DFT results

formula	system	theory	remark	result
Sr-Ge co-doped h-BN-like AlN (4.17% Sr, 4.17% Ge of cation sites), constrained to be planar	no applied stress, one SQS realization with cell contents Al₄₄Sr₂Ge₂N₄₈	r²SCAN+rVV10	not checked against measurements	total energy difference with respect to the wurtzite phase 281.4 meV per formula unit
third transition state, F⁻(aq) cleavage of Zr-O in Zr(OH)₃-OZr(OH)₃ (cluster model of ZrO₂)	2 further explicit waters, etchant at 1 mol/L, a path on which the metal first binds the new group; at this point: Zr-O breaks	B3LYP-D4/C-PCM	-	r(Zr–O_leaving) 3.314 Å; magnitude of the unstable-mode frequency 75 1/cm
the reaction CH3CH(CH3)OH* → CH3CH(CH2)OH* + H* on Mo(110) precovered with 2.3 (Cp) per nm²	1.75 nm² cell	harmonic transition-state theory on r²SCAN+rVV10//rev-vdW-DF2	the same calculation in rev-vdW-DF2 missed its lab check on clean surfaces' barriers; may be too fast, as any rise to the separated fragments isn't counted	log10(k_f/s⁻¹) at 200 °C 6.1; log10(k_f/s⁻¹) at 300 °C 7.3; log10(k_f/s⁻¹) at 400 °C 8.1
P42/nmc tetragonal ZrO₂:(Y,Cl), Y on 3.12% of cation sites, Cl on 1.56% of anion sites	no applied stress, one SQS realization with cell contents Zr₃₁YO₆₃Cl	DFT (PBEsol)	the same calculation in r2SCAN+rVV10 missed its lab check; the tetragonal cell is distorted, and is tetragonal only on average; the cell is held, and may deform if free	mean static dielectric constant at fixed strain 53.0; lowest principal low-frequency permittivity at constant strain, electronic plus ionic 20.8; intermediate principal value of the clamped static dielectric tensor 67.4; largest principal static relative permittivity ε^S 70.8